DFT results

Sr₄SbP₂ (I4̄2d), As_Sb center, site fraction 1/4 by PBEsol → density of states within about 0.4 eV of the Fermi level 0.765 states/eV per atom
Al₃CuAg (P3̄m1) by SevenNet-l3i5 (machine-learned potential) (remark: without LO-TO splitting) → top optical phonon 311 cm-1